Computed values

[PBEsol] CaF2-type nickel disilicide, (111) face, 9.3 Å thick: average nearest-neighbor distance = 2.307 angstrom, extent of the slab's atomic coordinates along the surface normal = 7.540 angstrom, closest atom–atom distance = 2.295 angstrom